Computed values

columbite-type MgNb2O6, point defect Ti_Nb, in the growth that favours it most
functional: r2SCAN with HSE06 band edges
E_f(q = +3, E_F = E_VBM): -1.19 eV
E_f(q = +2, E_F = E_VBM): -0.43 eV
E_f(q = +1, E_F = E_VBM): 0.39 eV
E_f(q = 0, E_F = E_VBM): 1.98 eV
E_f(q = -1, E_F = E_VBM): 3.00 eV

glassy S59Sb24Te17
functional: r²SCAN
static k value: 14.975

Pd5Pt2Cu5 (No. 12)
functional: r²SCAN
zz component of the Pt electric-field-gradient tensor in its principal axis system: 1.57 ×10²¹ V/m²
η_Q(Pt): 0.65

C18H14AuCl2PS (P-1), 197Au Mössbauer spectrum
functional: r2SCAN+rVV10
Au quadrupole splitting: 2.47 mm/s
zz component of the Au electric-field-gradient tensor in its principal axis system: 22.1 ×10²¹ V/m²
η_Q(Au): 0.58

BaVF6 (No. 2)
functional: GW (G0W0 from r2SCAN)
magnitude of the conduction-band-edge exchange splitting: 0.70 eV

HfTaCo2Ir2Zn2 (No. 115)
functional: r²SCAN
zz component of the Ir electric-field-gradient tensor in its principal axis system: -1.49 ×10²¹ V/m²
η_Q(Ir): 0.47
magnitude of the Ir quadrupole coupling constant: 29.4 MHz
highest zero-field quadrupole resonance frequency of the Ir nuclei: 15.2 MHz

PtGaSi (No. 129)
functional: r²SCAN
zz component of the Pt electric-field-gradient tensor in its principal axis system: -2.10 ×10²¹ V/m²
η_Q(Pt): 0.00

YSc5N6 (No. 12), point defect Vac_N, site 4i at 0.26 0 0.74
functional: HSE06
transition level ε(3+/2+) measured from the VBM: 0.09 eV
transition level ε(3+/2+) measured down from the CBM: 0.87 eV